amorphous SiO2 with an OH coverage of 4.1 nm⁻², etch step (*O)2SiF2 + HF(g) + NH3(g) → (*O)SiF3 + *OH + NH3(g) (HF breaking the Si-O back bond, with NH3 as the proton's relay), at a site where one Si atom starts bonded to F at 1.58, F at 1.58, O at 1.59, O at 1.61 Å, 1.45 nm² cell by ωB97M-V//r2SCAN+rVV10 (remark: r2SCAN+rVV10 missed its lab check on barriers; a barrierless path may exist; a higher saddle may lie on the way; one patch of a glass that a learned potential made; one site of one small amorphous model; the reference surface relaxed to a lower form; the saddle covers only a later part of the step; the surface is metastable, as it has a lower form) => ETS − EIS 0.85 eV, relative energy of the transition state, with the separated reactants as zero -0.97 eV